Compound & System & Theory & Remark & Result \\
\hline
4-layer MoSe$_2$ with AbA BaB AbA BaB stacking & stacking order: bottom → top, anions: uppercase & rev-vdW-DF2 with spin-orbit coupling & not checked against measurements & atom-averaged electrostatic potential of layer 2 minus that of layer 1 (counting from the bottom) 9.5 mV; atom-averaged electrostatic potential of layer 3 minus that of layer 2 (counting from the bottom) 0.0 mV; atom-averaged electrostatic potential of layer 4 minus that of layer 3 (counting from the bottom) -9.5 mV \\
5-layer stack of WSe2 in AbA CaC AbA BaB AbA stacking & stacking order: bottom → top, anions: uppercase & rev-vdW-DF2 & not checked against measurements & atom-averaged electrostatic potential of layer 2 minus that of layer 1 (counting from the bottom) 60.7 mV; atom-averaged electrostatic potential of layer 3 minus that of layer 2 (counting from the bottom) -51.1 mV; atom-averaged electrostatic potential of layer 4 minus that of layer 3 (counting from the bottom) -1.1 mV; atom-averaged electrostatic potential of layer 5 minus that of layer 4 (counting from the bottom) -9.7 mV \\
a 5-layer stack of BN in Ab Ba Ab Ba Ab stacking & sites lettered from the bottom, anions in capitals & rev-vdW-DF2 & not checked against measurements & atom-averaged electrostatic potential of layer 2 minus that of layer 1 (counting from the bottom) 28.6 mV; atom-averaged electrostatic potential of layer 3 minus that of layer 2 (counting from the bottom) 1.6 mV; atom-averaged electrostatic potential of layer 4 minus that of layer 3 (counting from the bottom) -1.6 mV; atom-averaged electrostatic potential of layer 5 minus that of layer 4 (counting from the bottom) -28.6 mV \\
AbA-BcB-AbA-CaC-AcA-stacked 5-layer WS$_2$ & stacking order: bottom → top, anions: uppercase & rev-vdW-DF2 & not checked against measurements & atom-averaged electrostatic potential of layer 2 minus that of layer 1 (counting from the bottom) -51.5 mV; atom-averaged electrostatic potential of layer 3 minus that of layer 2 (counting from the bottom) 60.4 mV; atom-averaged electrostatic potential of layer 4 minus that of layer 3 (counting from the bottom) 60.5 mV; atom-averaged electrostatic potential of layer 5 minus that of layer 4 (counting from the bottom) -8.3 mV \\